r²SCAN gives FeB-type zirconium monogermanide a ΔH$_f$ of -0.9 eV atom⁻¹.
r²SCAN+rVV10 gives 2H-gallium antimonide a ΔH$_f$ of -0.2 eV atom⁻¹. Experimentally, GaSb (F-43m) has a formation enthalpy of -41.8 kJ/mol (298 K).
r²SCAN gives Al$_2$SiTe (space group I$\bar{4}$2d) a ΔH$_f$ of -0.2 eV atom⁻¹.
HSE gives ErBiO$_3$ (space group R3c) a ΔH$_f$ of -2.4 eV atom⁻¹.
r²SCAN predicts that UIrGa$_5$ (space group P4/mmm) has a ΔH$_f$ of -0.5 eV atom⁻¹.
GGA-PBEsol predicts that Na$_2$NiH$_4$ (space group I4/mmm) has a ΔH$_f$ of -0.2 eV atom⁻¹.
GGA-PBEsol predicts that Hf$_4$NiGe$_4$ (space group Pnma) has a ΔH$_f$ of -0.7 eV atom⁻¹.
r²SCAN gives Pd$_{13}$Si$_2$ (space group P$\bar{1}$) a ΔH$_f$ of -0.3 eV atom⁻¹.
HSE06+D3 predicts that LuSb15Br48 (space group Cm) has a ΔH$_f$ of -0.7 eV atom⁻¹.
r²SCAN predicts that MnGaAl (space group P4/nmm) has a ΔH$_f$ of -0.1 eV atom⁻¹.
r²SCAN+rVV10 gives Sc$_3$Rh (space group P6$_3$/mmc) (spin-paired calculation) a ΔH$_f$ of -0.4 eV atom⁻¹.
GGA-PBEsol gives Ta$_5$W (space group C2/m) a ΔH$_f$ of 0.0 eV atom⁻¹.